Simulation summary

Within PBEsol, Ir3Ge [I4/mcm, tetragonal] is found to have a B0 of 312 GPa. Within SevenNet-l3i5 (machine-learned potential), Rb2PdF5 [P4/mmm, tetragonal] is found to have a B0 of 19 GPa. Within PBEsol, La3SbAs2 [Immm, orthorhombic] is found to have a B0 of 65 GPa. In3NPSb [P3m1, trigonal] was studied in PBEsol, where its B0 equals 62 GPa. Within HSE06, HfAl7 [Fm-3m, cubic] is found to have a B0 of 94 GPa. Within HSE06, TaRhFe [P63/mmc] is found to have a B0 of 277 GPa. Within HSE06, NaCa2InBr6 [R3, rhombohedral] is found to have a B0 of 21 GPa. CrMo [Fd-3m, cubic] was studied in PBEsol, where its B0 equals 271 GPa. Within PET-OMAD-S (machine-learned potential), Li2BeSi [F-43m, cubic] is found to have a B0 of 65 GPa. Within PBEsol, In4NPAs2 [P-42m] is found to have a B0 of 71 GPa. MgWF6 [Fm-3m, cubic] was studied in LDA, where its B0 equals 99 GPa. NbTa2Mo [Fm-3m, cubic] was studied in rev-vdW-DF2, where its B0 equals 215 GPa. Within PBEsol, FeCo2Pb [Fm-3m, cubic] is found to have a B0 of 161 GPa. Within PBEsol, BaPdPO6 [P312, trigonal] is found to have a B0 of 115 GPa. ordered CuGa0.5Al0.5O2 [P-6m2, hexagonal] was studied in PBEsol, where its B0 equals 175 GPa. Within SevenNet-0 (machine-learned potential), MgAsO3 [R-3, rhombohedral] is found to have a B0 of 137 GPa. Within PBEsol, Sc3Cu3SiGe2 [P-62m, hexagonal] is found to have a B0 of 120 GPa. Within MACE-MPA-0 (machine-learned potential), RuRh2Zn [P4/mmm] is found to have a B0 of 219 GPa. CdIn4As4Se [R3m] was studied in PBEsol, where its B0 equals 55 GPa. Within PET-OMAD-S (machine-learned potential), YZrP2 [R-3m, rhombohedral] is found to have a B0 of 116 GPa. Within rVV10, ordered Bi2Te0.5Se2.5 [Cm, monoclinic] is found to have a B0 of 36 GPa. Within PBEsol, ZrTi2B6 [R-3m, rhombohedral] is found to have a B0 of 257 GPa. Y2PtCd [Fm-3m] was studied in PBEsol, where its B0 equals 92 GPa. TiV2C2 [R-3m, rhombohedral] was studied in PBEsol, where its B0 equals 239 GPa.